DFT results

A surface Ru atom (bonded to H and 9 Ru; level with the adsorbate-free surface's top heavy atom) beside intact adsorbed Hf(NEtMe)4 on bare Ru(0001) surface (0.63 nm⁻² coverage) was studied in r2SCAN ΔSCF on r2SCAN+rVV10 geometries (remark: its lab check passed, but had no case like this), where its core-level Ru 3d5/2 binding energy (from the Fermi level, calibrated to one measured line) equals 279.68 eV, its core-level Ru 3d5/2 binding-energy shift (relative to the substrate's own line) equals -0.32 eV, its initial-state part of the Ru 3d5/2 shift (relative to the substrate's own line) equals -0.27 eV and its final-state (screening) part of the Ru 3d5/2 shift (relative to the substrate's own line) equals -0.05 eV.